- SnMgRb<sub>2</sub>Se<sub>4</sub> (space group I-4): rMGGAC (remark: doubtful: the run may have ended in a false, metastable or unconverged electronic or spin state) m<sub>e</sub>* 0.51 m0
- AgBa<sub>2</sub>LiBr<sub>6</sub> (space group R3): r²SCAN m<sub>e</sub>* 0.37 m0
- SnGeSi4 (space group P3m1): rMGGAC m<sub>e</sub>* 0.28 m0
- TlSrCsCl<sub>6</sub> (space group P312): r²SCAN m<sub>e</sub>* 1.33 m0
- Zn<sub>4</sub>S<sub>3</sub>Te (space group I-42m): r²SCAN m<sub>e</sub>* 0.18 m0
- RbCs<sub>3</sub>H<sub>4</sub>Se<sub>4</sub> (space group P1): r²SCAN m<sub>e</sub>* 0.37 m0
- Zr<sub>3</sub>SrBa<sub>2</sub>O<sub>9</sub> (space group P3m1): OFR2 (remark: doubtful) m<sub>e</sub>* 0.50 m0
- Sn<sub>2</sub>CdPb<sub>3</sub>S<sub>6</sub> (space group C2/m): r²SCAN (remark: doubtful) m<sub>e</sub>* 0.20 m0
- K2PdH6 (space group Fm-3m): GGA-PBEsol m<sub>e</sub>* 0.58 m0
- In<sub>3</sub>B<sub>2</sub>As<sub>5</sub> (space group Imm2): HSEsol m<sub>e</sub>* 0.09 m0
- RbCd4P2As (space group P4/mmm): GGA-PBEsol (remark: doubtful: the gap is so narrow that the bands may be inverted) m<sub>e</sub>* 0.05 m0
- CdBi2HfO6 (space group R3): HSE m<sub>e</sub>* 0.77 m0
- potassium hexafluoroosmate(V) (KOsF<sub>6</sub>) (space group R-3m): HSE12 (remark: doubtful) m<sub>e</sub>* 5.92 m0
- Cd<sub>4</sub>ZnS<sub>4</sub>Te (space group I-4): rSCAN m<sub>e</sub>* 0.14 m0
- Li<sub>2</sub>KF<sub>3</sub> (space group Immm): r²SCAN m<sub>e</sub>* 0.64 m0
- MgCa<sub>2</sub>SrO<sub>4</sub> (space group Cmmm): HLE16 m<sub>e</sub>* 0.77 m0